Calculated properties

compound	space group	method	solar absorptance α_s (flat surface) [%]	LSPR quality factor −ε′/ε″ (λ = 555 nm)	reflectivity at 555 nm [%]	daylight transmittance at a film thickness of 10 nm [%]	polarization-dependent reflectance difference (555 nm) [points]	ratio of the second-largest to the largest principal plasma energy
Ca4Ga3Si5	Pmm2	r²SCAN	50	0.00	31	50	12	0.75